Calculated properties

gas-phase reaction Cu(hfac)2(NMe3) → Cu(hfac)2 + NMe3, hfac: hexafluoroacetylacetonato by a collision-limit estimate on PBE0-D3(BJ) (remark: not checked against measurements) → log10(k∞,max/s⁻¹) at 200 °C 10.4, log10(k∞,max/s⁻¹) at 300 °C 11.8, log10(k∞,max/s⁻¹) at 400 °C 12.8
the gas-phase reaction AlMeCl2(CO) → AlMeCl2 + CO by a collision-limit estimate on ωB97M-V//PBE0-D3(BJ) (remark: not checked against measurements; at the collision or kT/h limit) → log10(k∞,max/s⁻¹) at 200 °C 13.0, log10(k∞,max/s⁻¹) at 300 °C 13.1
gas-phase reaction AlH3(AsH3) → AlH3 + AsH3 by a collision-limit estimate on CCSD(T)//PBE0-D3(BJ) (remark: not checked against measurements) → log10(k∞,max/s⁻¹) at 200 °C 11.4, log10(k∞,max/s⁻¹) at 300 °C 12.2, log10(k∞,max/s⁻¹) at 400 °C 12.7
gas-phase reaction W(NtBu)2(OtBu)2 → W(NtBu)2(OtBu) + OtBu by a collision-limit estimate on ωB97M-V//PBE0-D3(BJ) (remark: not checked against measurements) → log10(k∞,max/s⁻¹) at 200 °C -25.6, log10(k∞,max/s⁻¹) at 300 °C -17.3, log10(k∞,max/s⁻¹) at 400 °C -11.5
gas-phase reaction SnMe3(GeH3) → SnMe3 + GeH3 by a collision-limit estimate on r2SCAN-D4//PBE0-D3(BJ) (remark: not checked against measurements) → log10(k∞,max/s⁻¹) at 200 °C -9.9, log10(k∞,max/s⁻¹) at 300 °C -5.0, log10(k∞,max/s⁻¹) at 400 °C -1.5
gas-phase reaction SiMe3F → SiMe3 + F by a collision-limit estimate on ωB97M(2)//PBE0-D3(BJ) (remark: not checked against measurements) → log10(k∞,max/s⁻¹) at 200 °C -56.0, log10(k∞,max/s⁻¹) at 300 °C -43.2, log10(k∞,max/s⁻¹) at 400 °C -34.2
the gas-phase reaction Ti(MeCp)(NH2)3 → Ti(MeCp)(NH2)2 + NH2 by a collision-limit estimate on CCSD(T)//PBE0-D3(BJ) (remark: not checked against measurements) → log10(k∞,max/s⁻¹) at 200 °C -17.2, log10(k∞,max/s⁻¹) at 300 °C -11.0, log10(k∞,max/s⁻¹) at 400 °C -6.7
gas-phase reaction WF5(NEt2) → WF5 + NEt2 by a collision-limit estimate on ωB97M-V//PBE0-D3(BJ) (remark: not checked against measurements; unsure, as CCSD(T) disagrees) → log10(k∞,max/s⁻¹) at 200 °C -10.7, log10(k∞,max/s⁻¹) at 300 °C -5.3, log10(k∞,max/s⁻¹) at 400 °C -1.4